First-principles data

- Si hopping along O-Si⁴⁺-CH2(for O) at a thick Si(001)/SiO2 interface, model A (around 18: Si-O-Si 136° and 129°) at +0.7% strain: PET-MAD (a learned potential) formation energy referenced to the atom in crystalline Si 4.38 eV, migration energy barrier 1.28 eV
- Se for Si in plane 2 (site 4, with 1 Co and 4 Si as neighbours) at a contact of amorphous Co0.50Si0.50 on Si, sample 2: r2SCAN (VASP, relaxed) segregation energy relative to the bulk -1.53 eV, change in electron barrier height (ΔΦB,n) -0.542 eV, V_doped − V_undoped 8.51 Å³